First-principles data

crystal; case; functional; remark; Bader partial charge on the zirconium atom [e]; overall QTAIM (Bader) charge of the ligands [e]; outward displacement of the Zr atom [Å]; smallest bond length linking the zirconium atom to the surface [Å]; number of surface atoms still bonded to the Zr atom
fluorinated m-ZrO₂(1̄11) with 18.0 F/nm²; "top Zr atom (originally bonded to 6 F; already out on the surface, 6.4 Å from its lattice site) carrying 3 OCH3 (the surface has 3 F fewer), in a rebuilt form of the surface, 1.33 nm² cell"; r2SCAN+rVV10; "includes a rearrangement of the surface; the surface has many rebuilt forms, and lower ones may exist; the surface is metastable, as it has a lower form"; 2.71; -1.71; -2.68; 2.05; 5